When K<sub>2</sub>TaSbO<sub>6</sub> (space group Fm-3m, cubic) is calculated with MACE-MPA-0 (machine-learned potential) (remark: without LO-TO splitting), the ω<sub>max</sub>(Γ) is 810 cm⁻¹.
We ran GFN1-xTB (tight binding) on Mo6SnS8 (space group R-3) (+1.6% uniaxial strain along [0001]) and found that its mean density of states in a window of roughly ±0.4 eV centred on E<sub>F</sub> is 0.599 states/eV per atom, its ΔE vs. the undeformed cell is 2.423 meV atom⁻¹ and its longitudinal stress in uniaxial tension (+) or compression (−) is 2.599 GPa.
We ran r2SCAN meta-GGA on Co<sub>2</sub>ReCrO<sub>6</sub> (space group R3, rhombohedral) and found that its maximum local spin moment is 2.980 Bohr magnetons.
When an atomically thin sheet of ordered W<sub>0.5</sub>Mo<sub>0.5</sub>O<sub>3</sub> (-1.5% biaxial strain in its plane) is calculated with PET-MAD-S 1.6 (machine-learned potential), the ΔE vs. the undeformed cell is 6.961 meV atom⁻¹ and the average in-plane stress (tensile positive) is -4.337 N/m.
When ordered Sn<sub>0.5</sub>Ge<sub>0.5</sub>Se (space group Pmc2<sub>1</sub>, orthorhombic) is calculated with DFT-LDA, the direction-averaged hole mass m<sub>h</sub> (harmonic mean) is 0.346 mₑ.
We ran DFT (PBE) on γ-Si3N4 (space group Fd-3m) and found that its direction-averaged hole mass m<sub>h</sub> (harmonic mean) is 0.758 mₑ.
When strontium hafnium ruthenium oxide (Sr₂HfRuO₆) (space group I4/m) (uniaxial strain ε = -2.4% along [110]) is calculated with SevenNet-l3i5 (machine-learned potential), the ΔE vs. the undeformed cell is 5.878 meV atom⁻¹ and the longitudinal stress in uniaxial tension (+) or compression (−) is -5.955 GPa.
When TaNbAsP (space group Imm2) (-3.6% biaxial strain in the (010) plane, other dimensions held) is calculated with DFT (PBEsol), the mean density of states in a window of roughly ±0.2 eV centred on E<sub>F</sub> is 0.152 states/eV per atom, the average Fermi velocity is 3.855 10⁵ m/s, the ΔE vs. the undeformed cell is 61.73 meV atom⁻¹ and the mean in-plane stress (negative in compression) is -18.01 GPa.